crystal, space group, case, method, remark, result
GeSi6C7, R3m, -0.5% uniaxial strain along [11-20], GFN1-xTB (tight binding), -, mh* (harmonic average over directions) 0.917 mₑ
HfTiS2Se2, -, "ultrathin sheet, -0.8% biaxial strain in its plane", DFT (r2SCAN), -, ionization potential 5.82 eV
WMoS4, -, "ultrathin sheet, on the lattice of WMoSe4", DFT (PBEsol), -, computed lowest direct bandgap 1.304 eV
Si2GeC, P6_3mc, "+4.5% biaxial strain in the (0001) plane, other dimensions held", r2SCAN+SOC, -, N(EF) 0.116 states/eV per atom
Sc2Ni2Sn, P4/mbm, -0.75% uniaxial strain along [001], DFT (LDA), -, computed band gap 0.00 eV
Cd3BiAs, Cmme, -, DFT (LDA), -, computed band gap 0.00 eV
Heusler MnRu2Si, Fm-3m, +3% biaxial strain in the (001) plane, DFT (PBE), -, density of states within about 0.2 eV of the Fermi energy 0.582 states/eV per atom; mean carrier speed at the Fermi energy 2.925 10⁵ m/s; spin polarization near EF 94.61 %; max. atomic spin moment ms 2.868 Bohr magnetons
NbTaAl6, C2/m, -, DFT (LDA), -, average volume per atom 15.2 A^3/atom
NiSbTe4, P2/m, -, LDA (VWN), -, computed band gap 0.00 eV
Rb6BiAs, P4/mmm, at 6 GPa, DFT (PBE), -, volume change -25.79 %
LuInGa2O6, P-3m1, -2% biaxial strain in the (0001) plane, PBE+D3, -, computed band gap 1.72 eV
InCuO, P2/c, -, vdW-DF-cx, -, density of states within about 0.4 eV of the Fermi energy 0.236 states/eV per atom
CsCl-type AuMn, -, -, DFT (PBE), not the ground state, average volume per atom 16.6 A^3/atom
HgCd3S2Se2, P3m1, +2% biaxial strain in the (0001) plane, MACE-MPA-0 (machine-learned potential), -, average volume per atom 29.2 A^3/atom
BaBe2FeO4, P-62c, -, DFT (r2SCAN), -, max. atomic spin moment ms 3.560 Bohr magnetons
TiCoAgAl, P4mm, -3.6% biaxial strain in the (001) plane, EAM (force field), doubtful: it relaxed to a cell whose proportions differ from the given one's by over 8%, average volume per atom 15.4 A^3/atom